DFT results

| Formula | System | Method | r(Ir···N) of the scissile bond in the transition structure [angstrom] | ν‡ (magnitude of the imaginary frequency, fixed slab) [cm-1] | net charge on the adsorbate at the saddle point (Bader partitioning) [e] | ΔE_ZPE‡ for the forward reaction [eV] |
|---|---|---|---|---|---|---|
| the reaction IrO(Me-amd)* → IrO* + Me-amd* on Ir(111) | Me-amd: N,N'-dimethylacetamidinate | rev-vdW-DF2 | 2.28 | 122 | -0.12 | -0.02 |